Calculated properties

Compound, Symmetry, Method, ΔE_ads(H2O) at the HSE06-D4 level [eV]
(001)-oriented C26H26O2N10S14 surface, P-1, the study of adsorption in HSE06+D4 (starting from r2SCAN's structures), -0.39